an O vacancy near the interface of amorphous HfO2 on monolayer WSe2, 2.0 Å into the amorphous HfO2 from interface 2, at a site bonded to 3 Hf by HSE06+D3(BJ) (remark: one site in one model) => total spin magnetization in charge state +2 0.00 Bohr magnetons, minimum Hf–Hf distance across the vacancy (q = +2) 3.65 angstrom
decomposition of surface-bound RhCl(PF₃)₂ to surface-bound Rh(PF₃)₂ and Cl on Rh(111) with 10.2 coadsorbed Si atoms per nm², 1.57 nm² surface supercell by r²SCAN+rVV10//rev-vdW-DF2 (remark: the same calculation in rev-vdW-DF2 missed its lab check on clean surfaces' barriers; an adsorbed state may be short-lived; it may split as it lands; no saddle, as the path falls straight to the products; the slab's lower magnetic state isn't used) => energy barrier of the proposed pathway from the adsorbed reactant 0.16 eV
C dangling bond (backed by three Si) with N in place of the C near the interface of Al2O3 on 4H-SiC(0001), depth 1.1 Å in the 4H-SiC, Al₂O₃ on C-face (0001̄), interface 2 by r²SCAN (remark: one site in one model; shallow levels aren't counted) => stable charge state across the 4H-SiC band gap 0.00 e
InGaZnO₄ in the amorphous phase, O atom (bonded to 1 In and 1 Ga; 3.37 Å from the defect) at interstitial H (charge -1; as H on metal; nearest metals Zn at 1.7 Å, Zn at 1.7 Å, Ga at 2.8 Å, Zn at 3.4 Å and Ga at 3.5 Å) by r²SCAN (remark: not checked against measurements; a learned potential made the glass; usually not the lowest form at this charge; includes a lasting rearrangement of the glass; without the cell's charged background, about 0.2 eV higher per unit of positive charge; with the core hole its sign may differ) => initial-state contribution to the O 1s binding energy shift from the average over O atoms in the defect-free film -0.93 eV, initial-state oxygen 1s core-electron binding energy minus that of the same atom without the defect 0.11 eV
vacuum-separated HfO₂ (101) slab containing 12 cation layers and constructed from the monoclinic structure (space group P21/c), clean surface by r²SCAN+rVV10 (remark: not checked against measurements; the k-mesh can miss a band edge) => E_vac − E_VBM averaged over both surfaces 6.30 eV, electron affinity E_vac − EC (avg. of both sides) 1.75 eV, calculated band gap Eg (counting any surface states) 4.5 eV
gaseous Co(CO)2, name: dicarbonylcobalt by B2GP-PLYP-D3(BJ)//ωB97X-D3(BJ) (remark: spin-contaminated) => vertical ionisation energy (VIE) 7.90 eV
clean Co(0001), reaction C2H3O2* → C2H3O* + O* at a full inhibitor layer of acetic acid (bound by AcOH → C2H3O2* + ½ H2; 6.8 per nm²), 1.47 nm² surface unit cell by r²SCAN+rVV10 (remark: this method missed its lab check on layers' densities and losses; other bonds change too) => Ea 1.26 eV
gas-phase dissociation c-C3F6O⁺ (rearranged) → C2F3O⁺ (SMILES F[C]1OC1(F)F) (rearranged) + CF3, parent molecule: hexafluoropropylene oxide by ωB97M-V//ωB97X-D3(BJ) (remark: not checked against measurements) => dissociation energy D_0 1.40 eV
otherwise H-passivated Si(001)-2×1 surface with non-rebonded SB steps, reaction GeCl2(g) → GeCl2* (addition to dangling bonds; the Ge atom bridges the two sites) at two neighbouring atoms of a step's edge (bare Si and bare Si), surface cell area 4.73 nm² by r²SCAN+rVV10 (remark: not checked against measurements; one of the step's bonds has already formed) => reactant adsorption energy (negative if bound) -1.35 eV
zirconium trialuminide in I4/mmm, Al lattice sites left vacant at random, D023 phase, concentration of 16% on the Al sublattice, or 12.0 per 100 total lattice sites by GGA-PBEsol (remark: a cell changed shape, which a film might not allow; not fully relaxed) => typical Zr–Zr NN distance 3.90 angstrom, typical distance d(Zr–Al) to the closest Al atom 2.79 angstrom, typical Al–Al NN distance 2.78 angstrom
the gas-phase protolysis SiHCl3 + H2O2 → SiCl3OOH + H2 by ωB97M-V//ωB97X-D3(BJ) => κ_Eck at 100 °C for the highest-lying TS 4.6, κ_Eck at 200 °C for the highest-lying TS 2.3, κ_Eck at 300 °C for the highest-lying TS 1.7, κ_Eck at 400 °C for the highest-lying TS 1.5
the reaction Al(CH3CH(CH2)CH3)(Cp)* → Al(Cp)* + CH3CH(CH2)CH3* on Al/Rh-terminated RhAl(110) by harmonic transition-state theory on r²SCAN+rVV10//rev-vdW-DF2 (remark: the same calculation in rev-vdW-DF2 missed its lab check on barriers) => log10(k1/s⁻¹), forward step, T = 200 °C 1.6, log10(k1/s⁻¹), forward step, T = 300 °C 3.8, log10(k1/s⁻¹), forward step, T = 400 °C 5.3, log10 of the reverse rate constant in s⁻¹ at 300 °C, per site at unit coverages 4.1
a-SiO₂ (4.1 OH/nm²), C atom (in C10H31N5Ta; bonded to 3 H and N; one of 10 alike) of reacted Ta(NMe2)5 (turned into C10H31N5Ta (with H from the slab, on O)), θ = 0.69 nm⁻² by HSE06 ΔSCF on r²SCAN+rVV10 geometries (remark: not checked against measurements; one small patch, and a learned potential made the glass; the surface is metastable, as it has a lower form; other products may be lower) => core-level C 1s binding-energy shift (relative to C bonded to 3 H and N in gaseous Ta(NMe2)5) 0.00 eV
4H-carborundum in P6₃mc, As_{Si}-O_{C}, 4H polytype, charge +1, on the C site with 4 Si at 1.88 to 1.90 Å and the Si site with 4 C at 1.88 to 1.89 Å, atom: As with 3 C at 1.95 to 1.97 Å, part of the defect by HSE06 ΔSCF on r²SCAN geometries (remark: such values missed their lab check) => As 3d core-level binding energy shift relative to substitutional As on the Si site in charge state +1 -1.64 eV
dissociative attachment process e + SnCl₂Br₂ → Cl + SnClBr₂⁻ in the gas phase by ωB97M-V//ωB97X-D3(BJ) (remark: not checked against measurements) => reaction threshold energy from thermochemistry at 0 K -0.53 eV
a-InZnO (In:Zn = 1:3), O atom (bonded to 1 In and 3 Zn at 1.97 to 2.26 Å), quenched structure 1, no defects by r²SCAN (remark: such values missed their lab check; a learned potential made the glass) => oxygen-17 quadrupolar coupling C_Q -3.25 MHz, asymmetry ηQ of the quadrupole coupling tensor 0.87
ion-pair production in the gas phase (e + MgF(NH₂) → MgF⁺ + NH₂⁻ + e) by PBE0-D3(BJ)//ωB97X-D3(BJ) (remark: not checked against measurements) => reaction threshold energy from thermochemistry at 0 K 10.76 eV
F_S point defect in suspended monolayer 1T-HfS₂ by HSE06 (remark: a shallow level, mostly set by the cell's size; depends on the cell's size; such values missed their lab check) => ε(+/0) − Ev 1.94 eV, donor ionization energy (+/0) 0.25 eV, charge-state transition energy E(+1/0) on the absolute vacuum scale -5.12 eV
cobalt disilicide, non-close-packed step running along [112̄] on the (111) surface, fluorite structure, unreconstructed, terraces terminated by a complete Si-Co-Si trilayer, single-layer step, from vicinal (153) with terrace width 5.6 Å, third most stable edge termination in PBEsol at mid-range chemical potentials, lowest-coordinated atom 4-fold Co, Si deficit of 1 per period relative to bulk plus terraces by LDA on rescaled PBEsol geometries (remark: the same calculation in r2SCAN+rVV10 missed its lab check) => E_step per period (μ halfway between the pure-element limits) 2394 meV, E_step per unit length (μ midway between the pure-element limits) 369.7 meV/Å, step formation energy per period in the Co-rich limit (μ_Co of pure Co) 1932 meV, step formation energy per period in the Si-rich limit (μ_Si of pure Si) 2855 meV
amorphous InGaZnO_x (In/Ga/Zn molar ratio 2/1/2), O atom (bonded to 2 In, 1 Ga and 1 Zn; 3.58 Å from the defect) at interstitial H (charge -1; as H on metal; nearest metals Ga at 1.7 Å, In at 1.9 Å, In at 3.0 Å, Ga at 3.0 Å and In at 3.2 Å) by HSE06 on r²SCAN geometries (remark: such values missed their lab check; a learned potential made the glass; usually not the lowest form at this charge) => oxygen-17 quadrupolar coupling C_Q -2.10 MHz
surface reaction Ru(OH)F₄(ads) + H(ads) → RuF₄(ads) + H₂O(ads) on Ru(0001) by optB88-vdW//rev-vdW-DF2 (remark: this method puts whole depositions too far uphill) => reaction energy for separately adsorbed reactants and products 0.25 eV
the aqueous cleavage of the Si-O bond of Si(CH3)-O at a corner of the cage Si4O6, whose other corners bear H (a cluster model of a low-k organosilicate) by HF2⁻, 3 further explicit waters, etchant at 1 mol/L, associative path by ωB97M-V/SMD//B3LYP-D4 (remark: this method missed its lab check) => gas-phase electronic contribution to ΔG‡ at 25 °C -78.8 kJ mol⁻¹, continuum solvation component of the Gibbs free energy barrier at 25 °C 60.0 kJ mol⁻¹, zero-point correction to the Gibbs free energy barrier at 25 °C 9.1 kJ mol⁻¹, thermal enthalpy term in the activation free energy at 25 °C 1.3 kJ mol⁻¹, entropic component of the activation free energy (−TΔS, 25 °C) 53.5 kJ mol⁻¹
fluorinated β-Ga2O3(010), with 11.6 F per nm², ligand transfer F* + Si(CH3)4 → CH3* + SiF(CH3)3, which hands CH3 to a top Ga atom (originally bonded to 3 F and 2 O), 1.37 nm² cell by RPBE//r²SCAN+rVV10 (remark: r2SCAN+rVV10 missed its lab check on barriers; a lower path may exist; the surface is metastable, as it has a lower form) => energy barrier from the adsorbed state 0.44 eV, transition state energy with respect to the separated reactants 0.92 eV, barrier for the reverse step, starting from the adsorbed products 1.36 eV
gas-phase reaction ScBr3 + H2O → ScBr2(OH) + HBr by r²SCAN-D4//PBE0-D3(BJ) (remark: not checked against measurements) => enthalpy of reaction at 298 K 27.4 kJ mol⁻¹
gaseous SeF6, name: selenium hexafluoride by ωB97X-D3(BJ) => distance from central Se to ligand F 1.691 angstrom, min ∠F-Se-F 90 degrees, largest ∠F–Se–F 180 degrees
initially unpassivated aluminum (110) surface with chlorine adsorbed to an areal density of 4.4 atoms/nm², surface unit cell of 0.90 nm² by r²SCAN+rVV10 (remark: from a provisional projection) => mean ICOHP of the intact Al–Al back bonds before modification, for surface Al bonded to 1 Cl of the added atoms -2.21 eV, bond-averaged ICOHP for intact back bonds from surface Al with 1 added Cl to neighboring Al, after modification -2.01 eV
hydroxylated rutile SnO2(110), with 4.7 terminal OH and 4.7 bridging OH per nm², reaction SiMe3(NMe2) → SiC5H15N(H)* (in which the surface's O-H bond parts, with what it took from the surface in brackets; SiMe3(NMe2) = (dimethylamino)trimethylsilane), 1.29 nm² surface unit cell by optB88-vdW//r²SCAN+rVV10 (remark: not checked against measurements; sensitive to the slab's thickness) => energy of the adsorbed products relative to the separated reactants -1.09 eV
(110) ZnF₂, reaction Zn(NH3)2* + 2 F* → Zn vacancy + ZnF2(NH3)2(g) at a top Zn atom (originally bonded to 5 F), surface unit cell of 1.65 nm² by HSE06-D3(BJ)//r²SCAN+rVV10 (remark: not checked against measurements; a state may be metastable) => E_des of the etch product 3.67 eV
FSG dielectric (SiOF) with [F] = 7 at.% (Si₃₆F₈O₆₈), one H2 molecule, saddle-point configuration at one amorphous cell's Si11O11 ring bottleneck, nearest atom 2.19 Å from the center in the gas-free matrix, minimum penetrant–matrix distance H–O 2.29 Å by r²SCAN+rVV10 (remark: the glass is a bond-switching model) => highest harmonic eigenfrequency of the guest with the glass immobilised 4420 cm^-1, 2nd largest harmonic wavenumber of the guest species with the host immobilized 620 cm^-1, ω_harm of the guest (3rd highest mode, fixed host) 470 cm^-1, 4th highest guest harmonic frequency in the frozen-host approximation 310 cm^-1, 5th highest guest harmonic frequency in the frozen-host approximation 130 cm^-1
L12 Pt3In in Pm-3m, r2SCAN structure by HSE06 + Boltzmann transport with a constant mean free path (remark: not checked against measurements) => Δρ⊥/ρ0 (orbital, averaged over three axes, Bλ = 100 T·nm) 0.74 %, Δρ⊥/ρ0 (orbital, averaged over three axes, Bλ = 1000 T·nm) 31 %, orbital Δρ/ρ (B ∥ I, three-axis average, Bℓ = 100 T nm) 0.48 %, orbital Δρ/ρ (B ∥ I, three-axis average, Bℓ = 1000 T nm) 21 %
gaseous W(CO)5(PH3)⁻, doublet, anion of: pentacarbonyl(phosphine)tungsten by ωB97X-D3(BJ) (remark: the ion is at best metastable) => max. bond angle C-W-P 180 degrees
wurtzite gallium mononitride, Irᵢ, total magnetization (μB): 1 for q = 0, 0 for q = -1 by r²SCAN (remark: such values missed their lab check) => energy released on relaxing charge state 0 from the equilibrium geometry of charge state -1 to its own 0.55 eV, electron–phonon coupling strength (Huang–Rhys factor) in charge state 0, from the geometry of charge state -1 11, accepting-mode phonon energy ħΩ for charge state 0, along the 0/-1 configuration coordinate 45 meV, energy released on relaxing charge state -1 from the equilibrium geometry of charge state 0 to its own 0.55 eV, electron–phonon coupling strength (Huang–Rhys factor) in charge state -1, from the geometry of charge state 0 11, accepting-mode phonon energy ħΩ for charge state -1, along the 0/-1 configuration coordinate 44 meV